Simulation summary

| formula | symmetry | system | method | remark | result |
|---|---|---|---|---|---|
| O vacancy near the amorphous SiO₂/β-Ga₂O₃(2̄01) interface | - | 6.1 Å into β-Ga₂O₃ from interface 1, site bonded to 4 Ga | r2SCAN | one site in one model; a metastable level in HSE06; not converged with the cell's size; the same calculation in HSE06 missed its lab check | (+2/+1) charge-state transition level above the valence-band edge of β-Ga₂O₃ 2.85 eV |
| the reaction RuCl4* → RuCl3* + Cl* on Ru/Si-terminated CsCl-type RuSi(110) precovered with 12.3 H per nm² | - | 0.97 nm² cell | r2SCAN+rVV10//rev-vdW-DF2 | the same calculation in rev-vdW-DF2 missed its lab check on clean surfaces' barriers; the surface itself rearranges; the layer rearranges into a higher form than its reference, and a lower one may exist; the saddle has no imaginary mode on a rigid slab; may be bound too weakly, as this method favours another spin | activation energy from the adsorbed reactant 0.17 eV |
| HfZrO4 | Pc | Zn on Hf's site, polar orthorhombic phase, Hf and Zr in alternate (001) planes, charge -1, spin 1/2, about C1 symmetry, nucleus: Zr with 7 O at 2.01 to 2.28 Å, 2.28 Å from the atom with the most spin | DD-PBE0 on HSE06 geometries | this charge is never the stable one; the isotropic part is numerically unsure by about 3 MHz; the isotropic part lacks core polarization | isotropic ⁹¹Zr HFCC 8.14 MHz |
| SiO₂/Si₃N₄ | - | O atom (bonded to 1 Si at 1.64 Å and 1 As at 1.83 Å with an angle of 110°; bonded to the added As; 0.9 Å into the amorphous Si3N4 from the interface) at a Si dangling bond (backed by two N and one O) with As in place of the Si (charge -1; spin moment 1 μB; 0.1 Å into the amorphous Si3N4 from the interface) in a stack | PBEsol ΔSCF on HSE06 geometries | atoms' shifts narrowly missed their lab check; one small model of the interface | initial-state contribution to the O 1s core-level shift relative to the same atom without the defect -0.88 eV; final-state component of the O 1s CLS vs. the same atom in the defect-free cell -0.61 eV |
| oxygen vacancy (V_O) close to the interface between amorphous Al₂O₃ and amorphous SiO₂ | - | 2.6 Å deep in a-Al₂O₃, measured from interface 1 | HSE06 | one site in one model; one charge is only metastable; the glass itself may hold the carrier; includes a wider rearrangement of the stack; this method missed its lab check | Fermi level above the amorphous Al₂O₃ VBM at which charge states 0 and -1 have equal formation energy 5.46 eV |
| pristine Cu₂O (111) facet | - | surface O atom (bonded to Cu, and to C and Al of the adsorbate; 1.1 Å above the adsorbate-free surface's top heavy atom) beside reacted AlMe2(OiPr) (split into C4H10AlO (on Cu and O) and CH3 (on O)), adsorption density 0.81 nm⁻² | PBEsol ΔSCF on r2SCAN+rVV10 geometries | its lab check passed, but had no case like this; another termination may be more stable; the surface is metastable, as it has a lower form; includes a rearrangement of the slab; other products may be lower | O 1s core-level binding energy (CLBE, from the surface's pre-adsorption vacuum level, aligned to one measured peak) 537.21 eV; ΔBE(O 1s) vs. the substrate peak 1.20 eV |
| C_O-H complex near the a-Al₂O₃/a-InGa₃Zn₂O₈ interface | - | 5.9 Å deep in a-InGa₃Zn₂O₈, measured from interface 1 | HSE06 | one site in one model; one charge is only metastable; the glass itself may hold the carrier; includes a wider rearrangement of the stack; this method missed its lab check | Fermi level above the amorphous InGa₃Zn₂O₈ VBM at which charge states +3 and +2 have equal formation energy 3.29 eV |
| amorphous Ru₄₈Si₁₂O₄₀ (a-Ru₄₈Si₁₂O₄₀) | - | rapidly cooled from the liquid state | r2SCAN on PBEsol geometries | its elements have begun to separate, so it may depend on the cell's size; not fully relaxed; a learned potential made the glass | density of states at the Fermi energy N(EF) 0.52 states/(eV atom) |